Computed values

At the PBEsol level, the aluminum interstitial in alpha-Ga$_2$O$_3$ (charge state +3) shows a distance from Al to O (the 6 nearest O) of 1.91 Å, a stretching force constant between Al and O (the 6 nearest O) of 4.5 eV/Å², a distance from Al to Ga (the 2 nearest Ga) of 2.42 Å and a stretching force constant between Al and Ga (the 2 nearest Ga) of 9.3 eV/Å². According to HSE06+rVV10 on r²SCAN+rVV10 geometries, Cd/1H-WSe$_2$ free-standing monolayer with a four-Se vacancy cluster made of two adjacent empty columns (one Cd atom) (remark: the same calculation in r2SCAN+rVV10 missed its lab check) has a binding energy (at its deepest site, against the free atom, positive if bound) of 1.18 eV, an energy relative to the free atom (at the transition state for passing through) of 0.40 eV, an energy relative to an adatom on the pristine sheet (at its deepest site) of -0.93 eV and an energy relative to an adatom on the pristine sheet (at the transition state for passing through) of 0.64 eV. At the rev-vdW-DF2 level, the band of the Si-H stretch of SiH bonded to three Si (mixed with the As-H stretch of AsH2 bonded to Ge; 2 modes per cell) at the reacting site after the step AsH3(g) → AsH2* + H* (at two bonded surface atoms (bare Ge and bare Ge)) on otherwise H-covered Si(110) (1.3 nm² cell) (remark: the product may have lower forms) shows a harmonic wavenumber (intensity-weighted mean) of 2093 cm-1. At the r²SCAN level, an In atom (bonded to 6 O; to 5 O without the defect; 2.74 Å from the defect) at an O vacancy with two H 2.2 and 4.7 Å away (charge +2; as one H on metal and a hydroxyl; the missing O was bonded to 2 In, 1 Ga and 1 Zn; the metals nearest to the vacant site are Zn at 2.0 Å, Ga at 2.1 Å, In at 2.5 Å, In at 2.9 Å and Ga at 3.2 Å) in amorphous oxide with a metal composition of In:Ga:Zn = 1:2:1 (remark: such values missed their lab check, which had only other elements; a learned potential made the glass) shows a quadrupole coupling C_Q of ¹¹⁵In of -235 MHz and a field-gradient asymmetry η of 0.79.